{"compound": "Tl2GeCl4", "space_group": "I4/mmm", "method": "r2SCAN+rVV10", "electron effective mass in the ab plane [m_e]": 0.21, "electron effective mass along c [m_e]": 24}